Simulation summary

- Y2CuAs (Amm2): r²SCAN elastic constant (C44) 49.2 GPa, elastic constant (C55) 54.9 GPa, elastic constant (C66) 77.0 GPa
- LaY5Cu4 (P4/mmm): r²SCAN field gradient Vzz (La) -12.7 ×10²¹ V/m², field gradient's asymmetry (La) 0.00, quadrupole coupling size (La) 63.5 MHz, highest NQR line (La) 13.6 MHz
- UGeCl6 (R-3): r²SCAN+U other spins edge below the valence band top 0.89 eV, other spins edge above the conduction band bottom 1.04 eV
- Li2In(HPO4)(PO4) (P21): HSE06 computed band gap 6.14 eV
- ordered MgHf0.5Zr1.5N3 (C2/m): HSE06 computed band gap 0.00 eV
- RaSr4Ti5O15 (P4/mmm): r²SCAN computed band gap 2.22 eV
- KHo(SO4)2·H2O (P21/c): r²SCAN electron mass (along b) 0.57 m_e, electron mass (along c) 0.57 m_e, electron mass (normal to the bc plane) 0.59 m_e
- Ba3In2MoO9 (P-3m1): r²SCAN+SOC r2SCAN gap with the coupling 2.01 eV
- Ac5Sn2O12 (C2/m): r²SCAN states at the Fermi level 0.54 per eV per atom
- TlIn2GaF6 (R-3): r²SCAN electron density of states mass 1.7 m_e, effective density of conduction states at 300 K 5.7e+19 per cm³, distance to the next conduction band 0.78 eV, hole mass 1.9 m_e, hole density of states mass 5.6 m_e, effective density of valence states at 300 K 3.3e+20 per cm³
- CaSn2S4 (Ama2): r²SCAN+rVV10 computed band gap 1.53 eV
- hafnium silicon telluride (P4/nmm): r²SCAN+rVV10 absorption of a small sphere in water (400 to 700 nm) 10 μm²/μm³, absorption of a small sphere in water (700 to 1350 nm) 8.8 μm²/μm³
- K4AgCl6 (P4/mnc): HSE06 computed band gap 1.17 eV
- Ir2WGa (P4/mmm): r²SCAN elastic constant (C11) 573 GPa, elastic constant (C12) 134 GPa, elastic constant (C13) 220 GPa, elastic constant (C33) 363 GPa, elastic constant (C44) 142 GPa, elastic constant (C66) 120 GPa
- K3CuCl5 (Ibam): r²SCAN+rVV10 electron mass (along a) 23 m_e, electron mass (along c) 24 m_e
- SbPO4 (Cmcm): HSE06 computed least direct gap 5.17 eV, computed band gap with spin-orbit coupling 4.96 eV, computed least direct gap with spin-orbit coupling 5.07 eV